| Crystal | Case | Functional | Remark | Quadrupole coupling C_Q of ¹⁷O [MHz] | Field-gradient asymmetry η |
|---|---|---|---|---|---|
| underdense amorphous InGaZnO₄ of density 5.24 g/cm³ | O atom (bonded to 1 In, 2 Ga and 1 Zn at 1.85 to 2.36 Å), sample 3, generated by quenching, no defect introduced | r2SCAN | such values missed their lab check; a learned potential made the glass | -3.06 | 0.49 |